First-principles data

Ru(CH2CHCHCH2)* + O* → Ru(CH2CHCHCH)* + OH* on Ru(10-15) | r2SCAN+rVV10//rev-vdW-DF2 (remark: this method puts whole depositions too far uphill) | ΔEr (each adsorbed species calculated separately): 0.08 eV
Mo(110) (clean surface), reaction MoCl5 → MoCl4* + Cl* at a full inhibitor layer of butylphosphonic acid (bound by BuPO3H2 → PC4H10O3* + ½ H2; 5.9 per nm²), less one molecule per cell,, 1.54 nm² cell | rev-vdW-DF2//r2SCAN+rVV10 (remark: not checked against measurements; a product has no bond to the surface, and might desorb; the inhibitors move aside, over an unknown barrier; the reference layer relaxed to a lower form) | reaction energy before product desorption, relative to the separated reactants: -1.47 eV